Computed values

Q: What does HSE06 hybrid DFT give for a Mn-on-Ti substitution in rutile (TiO<sub>2</sub>) (charge +1, spin 2, about C1 symmetry, nucleus: Mn with 6 O at 1.86 to 1.96 Å, part of the defect and with the most spin) (remark: not checked against measurements; a lower, rearranged state exists)?
A: The ⁵⁵Mn quadrupole coupling constant C<sub>Q</sub> is 16.6 MHz and the η is 0.17.

Task: estimate the PBEsol on HSE06 geometries result for a Mn-on-Ga substitution adjacent to a B-on-Ga substitution in wurtzite GaN (charge +2, spin 1, about Cs symmetry, nucleus: Mn with 4 N at 1.69 to 1.85 Å, part of the defect and with the most spin) (remark: not checked against measurements).
Answer: ⁵⁵Mn quadrupole coupling constant C<sub>Q</sub> 16.9 MHz